Simulation summary

amorphous In-Ga-Zn-O (In:Ga:Zn = 3:2:1), In atom (bonded to 6 O at 2.06 to 2.21 Å), defect-free, quenched sample 7
functional: r2SCAN with semicore states
remark: such values missed their lab check, which had only other elements; a learned potential made the glass
¹¹⁵In quadrupolar coupling constant C_Q: 150 MHz

indium gallium oxide (amorphous, 3 In per 1 Ga), In atom (bonded to 5 O and 1 H; to 5 O without the defect; 1.94 Å from the defect) at interstitial H (charge -1; as H on metal; nearest metals In at 1.8 Å, In at 1.9 Å, Ga at 2.8 Å, In at 3.1 Å and In at 3.4 Å)
functional: HSE06 on r2SCAN geometries
remark: such values missed their lab check, which had only other elements; a learned potential made the glass; usually not the lowest form at this charge
¹¹⁵In quadrupolar coupling constant C_Q: 144 MHz

indium gallium oxide (amorphous, 2 In per 1 Ga), In atom (bonded to 4 O and 1 H; to 5 O without the defect; 1.90 Å from the defect) at an O vacancy holding one H (charge -1; as H on metal; the missing O was bonded to 2 In and 1 Ga; nearest metals Ga at 1.8 Å, In at 2.0 Å, In at 2.4 Å, In at 3.4 Å and In at 3.5 Å)
functional: r²SCAN
remark: such values missed their lab check, which had only other elements; a learned potential made the glass; it may ionize in a larger cell; metals trap two of the electrons, and in HSE06 such forms are almost never as stable as charge +1; includes a lasting rearrangement of the glass
¹¹⁵In quadrupolar coupling constant C_Q: 281 MHz
EFG tensor asymmetry: 0.20

indium zinc oxide (amorphous, 5 In per 1 Zn), In atom (bonded to 6 O; 2.96 Å from the defect) at an O vacancy holding two H (charge +2; as one H on metal and a hydroxyl; the missing O was bonded to 3 In; nearest metals In at 1.9 Å, In at 2.2 Å, In at 2.7 Å, In at 3.1 Å and In at 3.3 Å)
functional: LAK on r2SCAN geometries
remark: such values missed their lab check, which had only other elements; a learned potential made the glass
¹¹⁵In quadrupolar coupling constant C_Q: 191 MHz